First-principles data

When chromium orthoniobate (CrNbO₄) (I4₁md, tetragonal) (elements: metals) is calculated with HSE, the formation energy of the most stable exchange antisite pair is 0.16 eV.
When C1 Ga1 Mn3 (Cmcm, orthorhombic) (elements: metals) is calculated with r²SCAN, the formation energy of the most stable exchange antisite pair is 2.40 eV.
When Fe1 Ga1 Rh2 (Fm3̄m, cubic) (elements: metals) is calculated with r²SCAN, the formation energy of the most stable exchange antisite pair is 0.43 eV.
When Ag3 B1 Fe2 (P2₁/m, monoclinic) (elements: metals) is calculated with r²SCAN, the formation energy of the most stable exchange antisite pair is 1.21 eV.
We ran r²SCAN on Li1 Sb1 Sr1 (Pnma, orthorhombic) (elements: metals) (remark: another defect is cheaper) and found that its formation energy of the most stable exchange antisite pair is 1.56 eV.
We ran r²SCAN on Co1 Mo1 Si1 (Pnma, orthorhombic) (elements: metals) and found that its formation energy of the most stable exchange antisite pair is 2.07 eV.
We ran r²SCAN on Cu2 Pa1 Rb1 S4 (C2/m, monoclinic) (elements: metals) (remark: another defect is cheaper) and found that its formation energy of the most stable exchange antisite pair is 2.92 eV.
When Hf1 N2 Zn1 (P3m1, trigonal) (elements: metals) is calculated with r²SCAN, the formation energy of the most stable exchange antisite pair is 1.21 eV.